Compound; Method; Length of the newly formed Re–N bond in the first product [angstrom]; Mayer bond order of the new Re-N bond in the first product; Hirshfeld stockholder charge on the first product's rhenium atom [e]; Length of the newly formed H–F bond in the second product [angstrom]; Mayer bond order (MBO) of the newly formed H–F bond in the second product
vapor-phase conversion of ReF₆ to Re((CH₃)₃CNH)F₅ by protonolysis with (CH₃)₃CNH₂ (byproduct HF); ωB97X-D3(BJ); 1.88; 1.48; 0.81; 0.93; 0.97